Calculated properties

r²SCAN+rVV10 predicts that Li2GeZrSe4 (P2/m, No. 10) has a calculated gap between filled and empty levels of 0.000 eV.
rVV10 predicts that sulfur replacing silicon in InSiTe3 (P-31m, No. 162) (1 of 6 replaced) has a calculated gap between filled and empty levels of 0.000 eV.
HSE06+D3(BJ) predicts that a neutral iodine-site vacancy (site 2 of 2) in silver(I) iodide (P63mc, No. 186) (32 atoms per supercell) has a calculated gap between filled and empty levels of 0.000 eV.
WC gives a neutral silicon-site vacancy (site 1 of 3) in Mg3GeSi4N8 (C2, No. 5) (32 atoms per supercell) a calculated gap between filled and empty levels of 0.087 eV.
PBEsol gives Sn2Cd2Ag4Te7Se (Cm, No. 8) (pair arrangement: intermediate) a calculated gap between filled and empty levels of 0.000 eV.
r2SCAN gives zinc replacing magnesium in IrZrScMg (F-43m, No. 216) (1 of 8 replaced) a calculated gap between filled and empty levels of 0.000 eV.
LDA predicts that Bi substituting for Te (site 5 of 7) in Cd5Zn2Te7 (R3m) (1 in 21) has a calculated gap between filled and empty levels of 0.000 eV.
HSE06 predicts that platinum replacing germanium in germanium(IV) sulfide (I-42d, No. 122) (1 of 10 replaced) has a calculated gap between filled and empty levels of 1.082 eV, a net spin moment of the cell of 2 μB and a largest spin moment on one atom of 0.647 μB.
rVV10 gives aluminum replacing tin (site 2 of 3) in Sn3HfS5Se3 (Pm, No. 6) (1 of 9 replaced) a calculated gap between filled and empty levels of 0.000 eV.
optPBE-vdW predicts that neutral antisite silicon on the germanium sublattice (site 3 of 5) in Sn2Ge5Si (Pmm2, No. 25) (32 atoms per supercell) has a calculated gap between filled and empty levels of 0.000 eV.
r²SCAN+rVV10 gives MoSTe (P-6m2, No. 187) a calculated gap between filled and empty levels of 0.000 eV.
PBEsol gives tin replacing indium (site 1 of 5) in AlIn5P2As4 (P1, No. 1) (1 of 15 replaced) a calculated gap between filled and empty levels of 0.000 eV.
HSE06 gives antimony replacing tin (next to 4 Ge) in Sn2Ge9Si (Cm, No. 8) (1 of 4 replaced) a calculated gap between filled and empty levels of 0.000 eV.
r2SCAN predicts that a neutral germanium-site vacancy (site 1 of 7) in Sn7Ge7Si2 (P3m1, No. 156) (48 atoms per supercell) has a calculated gap between filled and empty levels of 0.000 eV.
HSE06 gives As substituting for Se in CdHg3Se4 (I-42m) (1 in 16) a calculated gap between filled and empty levels of 0.000 eV.
r2SCAN gives In16P4SnAs11 (P2, No. 3) a calculated gap between filled and empty levels of 0.000 eV.
HSE06 predicts that iron replacing manganese in βII-lithium manganese orthosilicate (1 of 4 replaced) has a calculated gap between filled and empty levels of 3.555 eV, a net spin moment of the cell of 19 μB and a largest spin moment on one atom of 4.538 μB.
PBEsol predicts that neutral interstitial lead in PbTi2Ba3O9 (Amm2, No. 38) (30 atoms per supercell) (remark: doubtful: the moment doesn't fit the electron count, so bands are partly filled on this k-mesh) has a calculated gap between filled and empty levels of 0.000 eV.
HLE16 predicts that Br substituting for O (next to 2 Al and 1 V) in AlVO4 (Pnc2) (1 in 16) has a calculated gap between filled and empty levels of 0.424 eV.
SOGGA predicts that Nb5TaP6 (C2, No. 5) has a calculated gap between filled and empty levels of 0.000 eV.
DD-RSH-CAM gives Fe substituting for W in tetragonal WO3 (P4/ncc) (1 in 8) a calculated gap between filled and empty levels of 0.912 eV, a net spin moment of the cell of 8 μB and a largest spin moment on one atom of 4.006 μB.
HSE06 gives gadolinium replacing lanthanum in PdLa2O2 (I4/mmm, No. 139) (1 of 10 replaced) a calculated gap between filled and empty levels of 0.000 eV.
HSEsol predicts that V4O9N (P1, No. 1) (pair arrangement: intermediate) has a calculated gap between filled and empty levels of 1.518 eV.
HSEsol gives a neutral hafnium-site vacancy (8-fold site) in a sheet of Hf3Se2 (20 atoms per supercell) a calculated gap between filled and empty levels of 0.000 eV.